First-principles data

DFT (r2SCAN) gives an O atom (bonded to 2 In and 2 Ga; 2.84 Å from the defect) at an O vacancy with one H 2.9 Å away (charge -1; as H on metal; the missing O was bonded to 3 In; the metals nearest to the vacant site are In at 1.9 Å, In at 1.9 Å, In at 2.0 Å, Zn at 2.9 Å and Ga at 3.5 Å) in a-InGaZnO4 obtained at a quenching rate of 3 K ps⁻¹ (remark: such values missed their lab check; a learned potential made the glass; metals trap two of the electrons, and in HSE06 such forms are almost never as stable as charge +1; includes a lasting rearrangement of the glass) a ¹⁷O quadrupolar coupling constant C_Q of -3.80 MHz and an EFG tensor asymmetry of 0.32.
r2SCAN+rVV10//rev-vdW-DF2 predicts that Al(CH3)2ClF* → Al(CH3)2F* + Cl* on Al/Ru-terminated RuAl(110) (remark: the same calculation in rev-vdW-DF2 missed its lab check; an adsorbate has partly split; the slab's lower magnetic state isn't used) has a barrier height from the adsorbed reactant to the transition state of 0.04 eV.
TASK predicts that the Si vacancy (V_Si) near the Al2O3/4H-SiC(0001) interface (4.0 Å into the 4H-SiC from interface 2, the C face, (000-1), of 4H-SiC against Al2O3, at a site bonded to 4 C) (remark: one site in one model; the defect moves or rebonds away from this site; includes a wider rearrangement of the stack; involves a charge that breaks a bond of the interface's own; not converged with the cell's size; the same calculation in HSE06 missed its lab check) has an Et − Ev (+2/-2), 4H-SiC of 0.69 eV and an Et − Ev (-2/-3), 4H-SiC of 2.22 eV.
hybrid DFT (HSE06) predicts that N_O with an additional H near the a-SiO2/a-InGaZnO4 interface, model 2 (6.4 Å into the amorphous InGaZnO4 from interface 1) (remark: one site in one model; its depth differs with its charge; not checked against measurements) has a dissociation energy for release of a free H atom, defect charge q = 0 in both initial and final states of 4.43 eV and an energy gain on capture of a free H atom (positive if bound), Fermi level at the a-InGaZnO4 conduction band minimum of 3.05 eV.
LAK on r2SCAN geometries gives an O atom (neighbours Ga at 1.82 Å (which has 4 O), In at 2.13 Å (5 O), In at 2.15 Å (6 O); 3.06 Å from the defect) at interstitial H (charge -1; as H on metal; nearest metals In at 1.9 Å, In at 2.0 Å, Ga at 2.7 Å, In at 3.1 Å and Zn at 3.2 Å) in amorphous mixed oxide of indium, gallium and zinc in the atomic proportions 2:3:1 (remark: such values missed their lab check; a learned potential made the glass; usually not the lowest form at this charge; includes a lasting rearrangement of the glass) a ¹⁷O quadrupolar coupling constant C_Q of 4.48 MHz and an EFG tensor asymmetry of 0.40.
r2SCAN on r2SCAN+rVV10 geometries gives a Sn atom (in a molecule with no bond to the surface; bonded to 4 N) of intact adsorbed Sn(NMe2)4 on α-cristobalite SiO2(101) slab terminated by 2.4 Me3SiO and 2.4 OH groups per nm² of surface (coverage 0.61 per nm²) (remark: one of several forms of this termination; at best metastable, as a reacted form is lower) a ground-state Bader charge of Sn of 2.08 e, a Bader atomic charge q(Sn) in the core-hole final state, hole charge counted of 2.27 e and a gain in QTAIM electron population of the adsorbate due to the core hole (exaggerates the charge transfer) of 0.09.
DFT (r2SCAN) predicts that Ba on Hf's site next to S on O's site in monoclinic HfO2 [P21/c] (charge +2, on the O site with 3 Hf at 2.04 to 2.14 Å) has a Q_O (Bader, single atom at r = 4.6 Å from the defect centre) of -1.34 e and a Q_O (Bader, single atom at r = 5.6 Å from the defect centre) of -1.31 e.
r2SCAN with HSE06 band edges predicts that Ta on Sc's site in cubic Sc2O3 [Ia-3] (on the 24d site with 6 O neighbours at a mean 2.12 Å) (remark: a charge may not be stable) has a minimum stable charge q_min of -3 e.
RPBE + harmonic transition-state theory on rescaled r2SCAN geometries and vibrations gives He diffusing interstitially in NiSi2 [Fm-3m] (on the way He takes a site of Si and pushes that atom out, under 1 bar of He, as if the solution stayed dilute and no compound formed) (remark: not checked against measurements; a lower path may have been missed) a log10 P (permeability in atoms/m/s, T = 100 °C) of -47.7, a log10 P (permeability in atoms/m/s, T = 400 °C) of -19.0 and a log10 P (permeability in atoms/m/s, T = 800 °C) of -5.7.
optB88-vdW//rev-vdW-DF2 predicts that (CH3)3CNH2(ads) → CH3C(CH2)(CH3)NH2(ads) + H(ads) on Rh(111) at a CH2CHCH2 precoverage of 3.0 nm⁻² (1.01 nm² cell) (remark: the same calculation in rev-vdW-DF2 missed its lab check on clean surfaces' barriers; the layer rearranges into a higher form than its reference, and a lower one may exist) has a barrier height from the adsorbed reactant to the transition state of 1.01 eV.
DFT (r2SCAN) gives chlorine substituting for oxygen in amorphous indium gallium zinc oxide (In:Ga:Zn = 2:1:1) (at an O site originally bonded to Zn at 1.94 Å, In at 2.12 Å, In at 2.14 Å, In at 2.19 Å) (remark: a learned potential made the glass; not checked against measurements; one site in one model; includes a lasting rearrangement of the glass) a Fermi level, counted upwards from the conduction band minimum, at which the ion takes two electrons and parts into a neutral O vacancy and a distant ion (charge +1) of 0.83 eV.
DFT (r2SCAN) gives an O atom (bonded to 2 Ga and 1 Zn; 2.92 Å from the defect) at interstitial H (charge -1; as H on metal; nearest metals Ga at 1.5 Å, Zn at 2.0 Å, Ga at 3.0 Å, Ga at 3.3 Å and Ga at 3.3 Å) in a-Ga-Zn-O (cation ratio Ga:Zn = 5:1) (remark: such values missed their lab check; a learned potential made the glass; usually not the lowest form at this charge; includes a lasting rearrangement of the glass) a ¹⁷O quadrupolar coupling constant C_Q of -5.64 MHz and an EFG tensor asymmetry of 0.85.